Calculated properties

crystal, case, functional, remark, out-of-plane IR intensity per cell [km/mol]
α-cristobalite SiO2(101) with 4.9 single silanols per nm², "band of the O-H stretch of OH bonded to Hf and Si (one mode per cell) at the reacting site after the step O-HfCl3* + MeNH2 → O-HfCl2(NHMe)* + HCl (earlier: HfCl4 binds at O-H and loses Cl as HCl), 1.6 nm² cell", PBEsol, not checked against measurements; another conformer than in r2SCAN+rVV10; the product may have lower forms, 22